First-principles data

MoSTe, 2D slab; HSEsol (remark: doubtful); VBM depth below vacuum 4.9 eV
WTe2, sheet; LDA; VBM depth below vacuum 4.2 eV
InGaSe2, 2D slab, two monolayers stacked with a 180° twist, selenium over hollow sites; PBE+D3(BJ) (remark: doubtful); VBM depth below vacuum 5.3 eV
SnS2, sheet; r²SCAN+D3(BJ); VBM depth below vacuum 7.1 eV
WSTe, 2D slab, parallel-stacked bilayer, S on top of W; PBE+D3(BJ) (remark: doubtful); VBM depth below vacuum 3.2 eV
MoSeTe, sheet, two layers, turned 180°, Te over Mo; LDA (remark: doubtful); VBM depth below vacuum 5.7 eV
PtSe2, sheet, two layers, parallel, Se over Se; PBE+D3(BJ); VBM depth below vacuum 5.3 eV
WS2, sheet, two layers, turned 180°, S over W; PBE; VBM depth below vacuum 5.3 eV
dibismuth tritelluride (Bi2Te3), 2D slab, 2L, θ = 180°, Te atop Bi; LDA (remark: doubtful); VBM depth below vacuum 5.2 eV
WSeTe, 2D slab, parallel-stacked bilayer, Te on top of Se; HSE06 (remark: doubtful); VBM depth below vacuum 5.7 eV
Cd2AsI, 2D slab, two monolayers stacked with a 180° twist, iodine over hollow sites; PBE+D3(BJ) (remark: doubtful); VBM depth below vacuum 4.2 eV
zirconium disulphide (ZrS2), 2D slab, untwisted bilayer, S over a subsurface S site of the other layer; LDA+SOC; VBM depth below vacuum 6.5 eV
hafnium(IV) selenide (HfSe2), 2D slab, double layer, interlayer rotation 180°, Se over a subsurface Se site; r2SCAN (remark: doubtful); VBM depth below vacuum 5.7 eV
BiSbSeTe2, sheet, two layers, parallel, Te over Bi; PBE+D3(BJ) (remark: doubtful); VBM depth below vacuum 5.5 eV
Bi2SeTe2, 2D slab, 2L, θ = 180°, Te atop Se; LDA (remark: doubtful); VBM depth below vacuum 5.9 eV
molybdenum(IV) telluride (MoTe2), 2D slab, 2L, θ = 180°, Te atop Te; PBEsol; VBM depth below vacuum 4.9 eV
MoSe2, sheet, two layers, turned 180°, Se over a hollow; PBE+D3(BJ); VBM depth below vacuum 5.1 eV
GeBrI, 2D slab, parallel-stacked bilayer, I on top of Ge; LDA (remark: doubtful); VBM depth below vacuum 6.7 eV
TiSe2, sheet, two layers, turned 180°, Se over Ti; WC; VBM depth below vacuum 5.9 eV
InGaO2, 2D slab, two monolayers stacked with a 180° twist, oxygen over hollow sites; PBE+D3(BJ) (remark: doubtful); VBM depth below vacuum 7.3 eV
Zn2PI, 2D slab, 2L, θ = 180°, I atop I; PBE+D3(BJ) (remark: doubtful); VBM depth below vacuum 4.4 eV
Zn2PBr, 2D slab, 2L, θ = 180°, Br atop Zn; HSE06 (remark: doubtful); VBM depth below vacuum 4.5 eV
BiInSeTe2, 2D slab, 2L, θ = 180°, Te atop Se; PBEsol+D3 (remark: doubtful); VBM depth below vacuum 5.5 eV
CdF2, sheet, two layers, parallel, F over a deeper F; HSEsol; VBM depth below vacuum 10.4 eV
BiSbSe2Te, sheet, two layers, turned 180°, Se over Te; PBE0@PBE (remark: doubtful); VBM depth below vacuum 5.8 eV
PtSSe, 2D slab, 2L, θ = 180°, Se atop Se; PBE+D3(BJ) (remark: doubtful); VBM depth below vacuum 5.9 eV
Sc2SeTe2, sheet, two layers, parallel, Te over Te; HSE03 (remark: doubtful); VBM depth below vacuum 5.6 eV
MoSSe, 2D slab; r2SCAN (remark: doubtful); VBM depth below vacuum 5.5 eV
platinic oxide (PtO2), 2D slab, untwisted bilayer, O over a subsurface O site of the other layer; HSE06@PBE; VBM depth below vacuum 8.1 eV
stannic selenide (SnSe2), 2D slab, parallel-stacked bilayer, Se on top of Sn; r2SCAN; VBM depth below vacuum 6.3 eV
InS, sheet, two layers, parallel, S over a hollow; PBE+D3(BJ); VBM depth below vacuum 6.1 eV
BiSbSe3, 2D slab, parallel-stacked bilayer, Se on top of Sb; vdW-DF-C09 (remark: doubtful); VBM depth below vacuum 5.4 eV